Computed values

Task: estimate the LAK result for Hf3Zn (#123).
Answer: volume per atom 21 Å³ per atom